Simulation summary

a bilayer of PtSSe (S-Pt-Se from the bottom) on H-MoTe2 sliding from AbA BaC to AbA CbA stacking, sites lettered from the bottom, anions in capitals, strained to a common lattice / optB86b-vdW (remark: not checked against measurements; sensitive to the choice of valence shells) / interlayer adhesion energy in AbA BaC stacking 24.51 meV/Å² / barrier height ΔE for sliding out of the AbA BaC registry 23.46 meV per unit cell / sliding barrier per area (initial stacking AbA BaC) 2.127 meV/Å² / sliding barrier (out of AbA CbA stacking) 23.13 meV per unit cell / maximum lateral restoring force per unit area for interlayer sliding out of AbA BaC stacking 476 MPa
Ti(OMe)4 adsorbed on bare Mo(110), undissociated, 0.89 molecules/nm² / rev-vdW-DF2 (remark: the same calculation in r2SCAN+rVV10 missed its lab check; counts from the monomer, though the vapour can be largely dimers) / binding energy to the surface (negative if bound) -3.00 eV
a-Al2O3 slab with 7.2 surface OH per nm², reaction O-H* + Mo(PhEt)2 → O-Mo(PhEt)(PhEt·H)* (Mo(PhEt)2 = bis(ethylbenzene)molybdenum) at a full inhibitor layer of acetic acid (bound by AcOH + OH* → C2H3O2* + H2O; 5.4 per nm²), less one molecule per cell,, supercell area of 1.11 nm² / HSE06-D3(BJ)//r2SCAN+rVV10 (remark: not checked against measurements; a surface atom is drawn up, over an unknown barrier; one patch of a glass that a learned potential made; the reference layer relaxed to a lower form; the slab has a lower form) / E(adsorbed products) − E(separated reactants) 1.67 eV
electron-induced fragmentation of a free Si(SiH3) molecule into a singly charged silicon cation, neutral SiH3 and 2 outgoing electrons / ωB97M-V//ωB97X-D3(BJ) (remark: not checked against measurements) / thermodynamic threshold (T = 0 K) 10.43 eV
single-layer MoSe2 capped with one WSSe layer (S-W-Se, Se outermost) in AbA-CbC stacking order, stacking sequence read from the bottom up, capital letters denote anions, lattice-matched by strain / optB86b-vdW (remark: not checked against measurements) / electrostatic potential step Δφ across the slab (vacuum above minus below) 654.1 mV / interlayer shear mode (SM) frequency for rigid layers 12.9 1/cm / rigid-layer compressional mode frequency 26.1 1/cm
amorphous In-Ga-Zn oxide (In:Ga:Zn = 3:1:2), Ga atom (bonded to 5 O; 2.85 Å from the defect) at interstitial H (charge -1; as a hydroxyl; nearest metals Zn at 2.5 Å, Ga at 2.9 Å, In at 2.9 Å, Ga at 2.9 Å and In at 3.0 Å) / HSE06 on r2SCAN geometries (remark: such values missed their lab check; a learned potential made the glass; it may ionize in a larger cell; metals trap two of the electrons, and in HSE06 such forms are almost never as stable as charge +1) / C_Q (e²qQ/h) of ⁷¹Ga -27.6 MHz
Zr substituting for Al at the 180° domain wall on (11-20) in wurtzite AlN, a-plane (armchair) inversion domain boundary, q = +1, one defect in every 107 Å² of boundary, no bowing during motion / r2SCAN on r2SCAN+rVV10 geometries (remark: not checked against measurements; uncorrected for its images' field, which can attract the wall) / energy barrier for the domain wall to step through the defect in the easier direction 1.746 eV / domain-wall step barrier through the defect, harder direction 1.747 eV / maximum cumulative energy rise as the domain wall passes the defect, easier direction 2.094 eV / ΔE_barrier for the DW to pass the defect, overall, harder direction 2.098 eV
the gas-phase reaction NbCl5 + H2 → NbHCl4 + HCl / r2SCAN-D4//PBE0-D3(BJ) (remark: not checked against measurements; the saddle lies below the separated products) / ΔH‡ (298 K), one step, relative to separated reactants 101.9 kJ/mol
H-covered Si(001)-2×1, strained by −3.0% in its plane, reaction SiH4(g) + H* → SiH3* + H2(g) (exchange with a surface group; the molecule's Si atom gives one of its own H atoms to the leaving group, and takes the surface's) at a surface Si atom, 2.22 nm² cell / ωB97M-V//r2SCAN+rVV10 (remark: not checked against measurements) / activation barrier relative to the adsorbed state 2.50 eV / apparent activation energy (TS relative to the separated reactants) 2.31 eV / reverse activation barrier measured from the adsorbed final state 2.46 eV / energetic span of the reaction path, desorption included (largest rise from any state to a later one) 2.50 eV
the reaction SiF2N(CH3)2* → SiFN(CH3)2* + F* on Si-terminated C49-TiSi2(021) (axes a < c < b) / harmonic transition-state theory on optB88-vdW//rev-vdW-DF2 (remark: the same calculation in rev-vdW-DF2 missed its lab check on barriers) / log10(kf/s⁻¹) at 200 °C 6.8 / log10(kf/s⁻¹) at 300 °C 7.9 / log10(kf/s⁻¹) at 400 °C 8.7 / log10 of the site-normalized backward rate constant in s⁻¹ at unit coverages, 300 °C 8.9
4H-SiC:Ge (P63mc, 1.56% of C sites, [Ge] = 7.6×10²⁰ cm⁻³), r2SCAN cell dimensions of the dopant-free crystal, periodic neutral dopants, k site 4-fold coordinated by Si, local point group 3m, spin-orbit effects excluded / TASK on r2SCAN geometries (remark: not checked against measurements; another form is close in energy, and other methods may prefer it; the valence band edge is ill-defined) / mean energy of the Ge p level in the valence band (above the valence band edge) -0.010 eV / bottom of the Ge p level in the valence band (above the valence band edge) -0.11 eV / top of the Ge p level in the valence band (above the valence band edge) 0.19 eV / filling of the Ge p level in the valence band 100 % / share on Ge of the Ge p level in the valence band 27 %
amorphous InGaZnO4, In atom (bonded to 6 O; 4.00 Å from the defect) at an O vacancy holding one H (charge -1; as H on metal; the missing O was bonded to 2 Ga and 1 Zn; nearest metals Ga at 1.6 Å, Zn at 1.6 Å, Ga at 1.9 Å, Zn at 3.6 Å and Ga at 3.8 Å) / LAK on r2SCAN geometries (remark: such values missed their lab check, which had only other elements; a learned potential made the glass; metals trap two of the electrons, and in HSE06 such forms are almost never as stable as charge +1; includes a lasting rearrangement of the glass) / QCC C_Q for In-115 151 MHz
GaN, F–vacancy defect pair (F_N–V_Ga), spin magnetic moments of 1 and 0 μB in charge states 0 and -1, respectively / DD-r2SCAN (remark: such barriers missed their lab check, and real ones can be far lower) / classical electron-capture energy barrier from the crossing of the configuration-coordinate curves, initial charge 0 0.49 eV / Marcus barrier for electron capture in charge state 0 0.58 eV / nonradiative hole capture barrier in the Marcus approximation, charge state -1 before capture 0.54 eV
atomic H on the Si-terminated TaSi2(10-12) surface, 1.0 H atoms/nm², most stable site / rev-vdW-DF2 / maximum host-atom displacement 0.15 angstrom / E_strain(host) 0.08 eV
Cu (space group Fm-3m, cubic), under uniaxial compression along [110], all other stress components relaxed / RPBE (remark: past the first instability in r2SCAN) / compressive Cauchy stress at a compressive strain of 8% 19.1 GPa / compressive Cauchy stress at a compressive strain of 10% 27.4 GPa / compressive Cauchy stress at a compressive strain of 12% 37.9 GPa / compressive Cauchy stress at a compressive strain of 14% 50.8 GPa / compressive Cauchy stress at a compressive strain of 16% 66.6 GPa / compressive Cauchy stress at a compressive strain of 18% 85.9 GPa
amorphous SiO2 with 4.1 OH per nm², reaction Ru(chd)(CO)3 → Ru(chd)(CO)2* + CO (Ru(chd)(CO)3 = tricarbonyl(1,3-cyclohexadiene)ruthenium) at a full inhibitor layer of trimethoxy(propyl)silane (bound by Si(nPr)(OMe)3 + H* → SiC5H13O2* + CH4O; 2.8 per nm²), 1.45 nm² cell, gas at 10 Pa / transition-state theory on r2SCAN+rVV10 (remark: not checked against measurements; from a constrained structure, not a true saddle; one patch of a glass that a learned potential made; the slab has a lower form; with estimated vibrations) / log10 of the prefactor of the reaction from the adsorbed state in s⁻¹ at 250 °C 13.9 / decadic logarithm of the rate coefficient in s⁻¹ for reaction out of the adsorbed state at 250 °C -25.5
phosphorus-doped oxide (PSG) with 1 P per 8 Si (Si32P4O74 cell), reaction Si-O + HBr → Si-Br + H-O of one molecule with one Si-O bond, for one representative 1.62 Å Si–O bond, attacked Si coordinated by 4 O, leaving O by 2 Si, Si–O–Si angle 148° / r2SCAN on r2SCAN+rVV10 geometries (remark: the same calculation in r2SCAN+rVV10 missed its lab check on reaction energies; the glass is a bond-switching model) / reaction energy ΔE referenced to the isolated molecule and the bare glass, negative if favorable 1.56 eV
Co(CO)3(NO)* fragmentation step giving Co(CO)3* + NO* on an Co(0001) slab / harmonic transition-state theory on r2SCAN+rVV10//rev-vdW-DF2 (remark: the same calculation in rev-vdW-DF2 missed its lab check on barriers; it probably has a faster way to split) / log10 of the fraction of gas-phase collisions with the surface that lead to reaction at 300 °C 0.0
AlN, N-on-Al antisite defect (N_Al), charge -2, spin 1, about Cs symmetry, nucleus: N with 3 Al at 1.79 to 1.80 Å, 2.76 Å from the atom with the most spin, mean of 2 alike / r2SCAN on HSE06 geometries / ¹⁴N nuclear quadrupole coupling constant -0.34 MHz / Voronoi spin population of the atom 0.065 electrons
gaseous BOI, name: iodooxoboron / ωB97X-D3(BJ) / Hirshfeld partial charge on boron 0.24 e / Hirshfeld partial charge on oxygen -0.35 e / Hirshfeld partial charge on iodine 0.11 e
gaseous GeMe2Br, name: bromodimethylgermanium / binary-encounter-Bethe (BEB) theory on Hartree-Fock orbitals with an ωB97M-V threshold (remark: not checked against measurements) / electron-impact ionization rate constant (Maxwellian EEDF, Te = 2 eV) 5.7e-16 m³/s / electron-impact ionization rate constant (Maxwellian EEDF, Te = 3 eV) 3.8e-15 m³/s / electron-impact ionization rate constant (Maxwellian EEDF, Te = 5 eV) 2.2e-14 m³/s / electron-impact ionization rate constant (Maxwellian EEDF, Te = 10 eV) 1e-13 m³/s
wurtzite ZnO (space group P63mc), Sn on Zn's site, charge +1, spin 1/2, about C3v symmetry, nucleus: O with 4 Zn at 1.97 to 2.02 Å, 3.17 Å from the atom with the most spin / HSE06 (remark: probably depends on the cell's size) / p contribution to the site's PAW-sphere spin magnetisation 0.006 electrons
Ni2Si (space group Pnma, orthorhombic), isolated 0.18 nm thick (010) slab, 1-atomic-layer slab, [001] transport direction, 300 K / r2SCAN (remark: not checked against measurements; magnetic here, unlike the bulk, perhaps spuriously) / ballistic conductance per unit width 2.03 G₀/nm / Sharvin conductance per unit area 0.852 ×10¹⁵ S/m² / Sharvin conductance per unit area relative to the bulk value 1.41 / bulk-normalized conductivity (CRTA, same τ as bulk) 1.70 / G↑/(G↑ + G↓) in the ballistic limit (↑ = majority spin) 68 %
Ge•(Si₂Ge) dangling bond near the relaxed Si0.75Ge0.25(001)/SiO2 boundary, 0.9 Å into the Si0.75Ge0.25 from interface 1, total charge 0, reaction: Ge• + H2 → Ge-H + H / r2SCAN + transition-state theory with a kT/h prefactor (remark: one path at one site in one model; the released atom ends up bonded, not free; an end point may not be fully relaxed; the same calculation in HSE06 missed its lab check) / log10(k_forward [s⁻¹]), ZPE included, at 125 °C -2.0 / log10(k_forward [s⁻¹]), ZPE included, at 400 °C 4.3 / log10(k_rev/s⁻¹) with zero-point energy correction at 125 °C 7.7 / log10(k_rev/s⁻¹) with zero-point energy correction at 400 °C 10.1